DFT results

Ti at the coincidence interface of Cu(111) with Ta-terminated trigonal Ta2N(0001), one solute atom per 0.72 nm², matched at 13:9 surface cells, rotated by 13.9°, Ta2N strained by -1.2% and -1.2% by DFT-r2SCAN (remark: not checked against measurements; an idealized interface, with no sites tried inside the Ta2N; the conductor would break within itself first) → free-surface segregation energy from a substitutional site in bulk Cu (negative if bound) (solute on the Ta2N fracture surface) -0.18 eV